CaScTaCu2 (space group #119); PBEsol (remark: doubtful: two programs disagree under PBEsol); N(E) within ~0.2 eV of EF: 1.298 states/eV per atom; direction-averaged ωp: 2.215 eV; bare in-plane plasma frequency ωp,ab: 2.333 eV; Drude plasma frequency for light polarized along c: 1.958 eV; product of resistivity and electron mean free path, averaged over directions: 19.59 10⁻¹⁶ Ω m²; basal-plane ρλ: 18.96 10⁻¹⁶ Ω m²
Zn4Se3Te (space group #160); BEEF-vdW; lowest optical-branch frequency at the BZ center (negative for an imaginary mode): 36.61 1/cm
Al7P5As2 (space group #160); r²SCAN; lattice constant a: 3.914 angstrom; unit-cell parameter c: 67.12 angstrom; density: 2.762 g/cc; average nearest-neighbor distance: 2.385 angstrom
HRhS2 (space group Pmn21); r²SCAN+rVV10; E_form: -0.5 eV/atom
Cu5AuGa2 (space group #139); PET-OMAD-S (machine-learned potential); E_form: -0.1 eV/atom
Cs3Cl2Br (space group #164); r²SCAN; atomic volume: 45 Å^3/atom
Zn3S2Te (space group I-4m2), -1.5% uniaxial strain along [001]; r²SCAN; atomic volume: 22 Å^3/atom
Na2MoBr6 (space group R-3); r²SCAN (remark: doubtful: it includes the strain energy of another functional's geometry); E_form: -1.3 eV/atom
HfPdNiGa (space group F-43m); PBEsol; atomic volume: 15 Å^3/atom
Al4Sn2TeS (space group I-4); PET-MAD-S 1.6 (machine-learned potential); VRH shear modulus G: 26.72 GPa; modulus of elasticity (Hill average): 67.58 GPa; elastic constant C11: 69.15 GPa; elastic constant C12: 37.10 GPa; elastic constant C13: 35.42 GPa; elastic constant C33: 76.23 GPa
AgAlSnS4 (space group #82); HSE12s; computed E_gap: 2.9 eV
TaB (space group Cmcm), +1.6% biaxial strain in the (001) plane; r²SCAN; longest Ta–neighbour distance in the first coordination sphere: 2.618 angstrom; relative change in the (001) interplanar spacing: -0.917 %
BiGaO2S (space group P4mm); rVV10; atomic volume: 17 Å^3/atom
Sc2SbAsO6 (space group R3m), -1.6% biaxial strain in the (10-10) plane; r²SCAN; lowest optical-branch frequency at the BZ center (negative for an imaginary mode): 72.54 1/cm
BaCaCdO3 (space group #63); SevenNet-l3i5 (machine-learned potential); atomic volume: 19 Å^3/atom
ScIr2Ga2 (space group #139); HSE06; N(E) within ~0.2 eV of EF: 0.354 states/eV per atom; VRH shear modulus G: 41.21 GPa; modulus of elasticity (Hill average): 113.7 GPa; elastic constant C11: 221.9 GPa; elastic constant C12: 131.3 GPa; elastic constant C13: 117.8 GPa
YRu2P2 (space group I4/mmm); HSE06; N(E) within ~0.2 eV of EF: 0.267 states/eV per atom
Hf2Co3Al (space group #166); MS-B86bl; E_form: -0.5 eV/atom
MgZn5S3Se3 (space group #156), biaxially strained by -1.2% in the (0001) plane; PBEsol (remark: without LO-TO splitting); maximum zone-center phonon frequency (no LO-TO splitting): 368 1/cm
Sc6O (space group #162), under 0.5 GPa; HSE06; N(E) within ~0.2 eV of EF: 1.072 states/eV per atom
TaNb2Se6H3 (space group #8); TASK; computed E_gap: 2.0 eV
InGaAlAs3 (space group #44); LDA; electron band mass: 0.04 m_0
WOI4 (space group #87); rVV10; bulk modulus B: 31 GPa
Ti2AlN (space group P63/mmc), -0.5% biaxial strain in the (0001) plane; LDA; N(E) within ~0.2 eV of EF: 0.465 states/eV per atom